{"formula": "bixbyite In2O3", "sg": "Ia-3", "case": "Ga on In's site next to Zn on In's site, charge 0, spin 1/2, on the In site with 6 O at a mean 2.18 Å and the In site with 6 O at a mean 2.19 Å, about C1 symmetry, nucleus: In with 6 O at 2.13 to 2.31 Å, 2.31 Å from the atom with the most spin", "xc": "r2SCAN on HSE06 geometries", "remark": "a lower, rearranged state exists", "¹¹⁵In nuclear quadrupole coupling constant [MHz]": 162, "local spin population from Voronoi analysis [electrons]": -0.005}